optB88-vdW//rev-vdW-DF2 predicts that cleavage of hydrogen from surface-bound CH$_3$CHCH$_2$, with CH$_3$CCH$_2$ and H both staying adsorbed, on tetragonal WSi$_2$(112) terminated by silicon (remark: the same calculation in rev-vdW-DF2 missed its lab check) has an activation barrier from the adsorbed reactant of 1.31 eV and an energy of the transition state relative to the gas-phase reactant of -0.01 eV.

HSE06 ΔSCF on r2SCAN geometries predicts that an In atom (with a share of the trapped electrons; neighbours O at 2.13, 2.14, 2.34 and 2.39 Å; nearest metal Ga at 2.68 Å; 1.66 Å from the defect) at an O vacancy (charge 0; the missing O was bonded to 1 In and 2 Ga; nearest metals Ga at 1.6 Å, In at 1.7 Å, Ga at 2.4 Å, Zn at 2.6 Å and In at 3.4 Å) in amorphous In-Ga-Zn oxide (In:Ga:Zn = 3:1:1) (remark: not checked against measurements; a learned potential made the glass) has a core-level In 3d binding-energy shift (relative to its element's mean in the defect-free film) of -0.32 eV.

ωB97M-V//ωB97X-D3(BJ) predicts that the gas-phase dissociation NiCl(NH2) → NiCl + NH2 (remark: not checked against measurements; an electronic state is unsure) has a bond dissociation energy at 0 K of 3.04 eV.

optB86b-vdW on r2SCAN geometries gives Al migration by the vacancy mechanism in Mo2C (Pbcn) (on Mo's site, paired with a vacancy of Mo, axes a < c < b) (remark: the same calculation in r2SCAN missed its lab check) an activation energy of diffusion at a fixed vacancy concentration of 2.49 eV.

DFT (LDA) predicts that w-AlN:B with B at 25% of cation sites, filling adjacent (0001) cation layers successively (fully relaxed Al$_{36}$B$_{12}$N$_{48}$ supercell, single-domain) (remark: not checked against measurements) has an elastic constant C11 of 345 GPa, an elastic constant C12 of 118 GPa, an elastic constant C13 of 121 GPa, an elastic constant C33 of 406 GPa and an elastic constant C44 of 107 GPa.

r2SCAN ΔSCF on HSE06 geometries gives an O atom (bonded to 2 Si at 1.60 Å with an angle of 139°; 4.9 Å into the amorphous SiO2 from the interface) in a stack of SiO2 on 4H-SiC(11-20) (remark: atoms' shifts narrowly missed their lab check; one small model of the interface) a core-level O 1s binding-energy shift (relative to the mean line inside the amorphous SiO2) of 0.18 eV.

rev-vdW-DF2//r2SCAN+rVV10 predicts that Al(NMe2)3 adsorbed on amorphous Al2O3 with 7.2 OH per nm² (molecular adsorbate, areal density 0.90 nm⁻²) (remark: not checked against measurements; one small patch, and a learned potential made the glass; counts from the monomer, though the vapour can be largely dimers; the surface is metastable, as it has a lower form; at best metastable, as a reacted form is lower in r2SCAN+rVV10; a bond of the surface opens) has an adsorption energy (negative if bound) of -2.12 eV.

RPBE//rev-vdW-DF2 predicts that cyclo[C(CH$_2$CH$_3$)(SiI$_2$)CHCHCHCH](ads) → cyclo[C(CH$_2$CH$_3$)(SiI)CHCHCHCH](ads) + I(ads) on the Ni-terminated (100) surface of δ-Ni$_2$Si, indexed with b < a < c has an activation barrier from the adsorbed reactant of 0.20 eV.

r2SCAN+rVV10 gives the etch step CH3Cl(g) → CH3 (on 1 O) + Cl (on 1 Mg) (CH3Cl breaking its C-Cl bond) on clean MgO(100) (1.41 nm² supercell) a highest occupied level of the slab (before the step, relative to vacuum) of -5.46 eV, a lowest unoccupied level of the slab (before the step, relative to vacuum) of -1.39 eV and a change in the cell's outward dipole (at the transition state, from the surface before the step) of -1.68 e Å.

DFT-HSE06 predicts that a Co$_{Be}$ center in α-BeO (remark: this method missed its lab check on levels) has an emission width at 300 K (hole capture at charge -1) of 0.81 eV.

rev-vdW-DF2 gives an ordered monolayer of the thiol C12H10S (R-SH → RS* + H*, R = biphenyl-4-yl, H* on a surface anion) on clean (101) facet of anatase-phase TiO$_2$ (5.17 molecules/nm², 2 per cell) a mean number of bonds to the surface of 1 per molecule and a mean bond length from the molecule's S to the surface's Ti of 2.45 Å.

ωB97X-D3(BJ) predicts that the reactant complex of the gas-phase abstraction Ni(tmeda)Cl2 + CH3 → Ni(CH3N(CH3)CH2CHN(CH3)CH3)Cl2 + CH4 (doublet; tmeda: tetramethylethylenediamine) (remark: spin-contaminated) has a C-H distance (bond that the reaction breaks) of 1.11 Å, a C-H Mayer bond order (bond that the reaction breaks) of 0.91, a C-H distance (bond that the reaction forms) of 2.76 Å and a C-H Mayer bond order (bond that the reaction forms) of 0.00.

HSE06 + Boltzmann transport with a constant mean free path gives W$_2$N (I4$_1$/amd, No. 141) (geometry optimized at the r²SCAN level) (remark: not checked against measurements; the lattice has imaginary phonons at 295 K in one or more functionals) a transverse orbital magnetoresistance Δρ/ρ (averaged over three axes, with field times mean free path at 100 T nm) of 0.97 %, a transverse orbital magnetoresistance Δρ/ρ (averaged over three axes, with field times mean free path at 1000 T nm) of 36 %, a longitudinal orbital magnetoresistance Δρ/ρ (averaged over three axes, with field times mean free path at 100 T nm) of 0.46 % and a longitudinal orbital magnetoresistance Δρ/ρ (averaged over three axes, with field times mean free path at 1000 T nm) of 15 %.

PBEsol on rescaled r2SCAN geometries gives vacancy-trapped fluorine in Ag (Fm$\bar{3}$m, No. 225) (exposed to HF and H$_2$ at 1 bar each, equilibrium vacancy population, compound formation suppressed) (remark: not checked against measurements; it has a very soft mode at the vacancy, so its vibrations are rough) a log10 of the solubility in F atoms per host atom (100 °C) of -21.5, a log10 of the solubility in F atoms per host atom (400 °C) of -12.7 and a log10 of the solubility in F atoms per host atom (800 °C) of -8.5.

a mean-field microkinetic model on RPBE//rev-vdW-DF2 (worse than guessing on published processes) predicts that IrAl thermal ALD with alternating IrCl(CO)$_3$ and Al(C$_2$H$_5$)$_3$ pulses, IrCl(CO)$_3$ first, on IrAl(110) with mixed Al–Ir termination (doses: 10 Pa for 2 s then 100 Pa for 10 s, with 5 s purges) (remark: this model missed its lab check; growth from the precursor alone may be false; the model has no sink for the precursor's carbon, so any that stays limits growth; saturation is unsure, as dense layers rebuild the surface; self-limited growth, off the film's composition, with solid C favoured; not yet steady) has a net Al growth per cycle (100 °C) of 0.00 atoms/nm² and a net Ir growth per cycle (100 °C) of 0.23 atoms/nm².

DFT-r2SCAN predicts that an O atom (bonded to 2 In and 2 Zn; to 2 In and 3 Zn without the defect; 2.45 Å from the defect) at interstitial H (charge -1; as H on metal; nearest metals Zn at 1.7 Å, In at 1.8 Å, Zn at 2.5 Å, In at 2.8 Å and Zn at 3.3 Å) in amorphous indium-zinc oxide (1:1 In:Zn) (remark: not checked against measurements; a learned potential made the glass; usually not the lowest form at this charge; without the cell's charged background, about 0.2 eV higher per unit of positive charge; with the core hole its sign may differ) has an initial-state O 1s binding-energy shift (relative to its element's mean in the defect-free film) of 0.10 eV and an initial-state O 1s binding-energy shift (relative to the same atom without the defect) of 0.01 eV.